compound, system, functional, remark, ⁶⁷Zn quadrupole coupling constant (C_Q) [MHz]
amorphous InGaZnO4 of low density (5.24 g/cm³), "Zn atom (bonded to 4 O at 1.93 to 2.03 Å) (the higher in coupling of 2 such), defect-free, quenched sample 5", LAK on r2SCAN geometries, such values missed their lab check; a learned potential made the glass, 29.5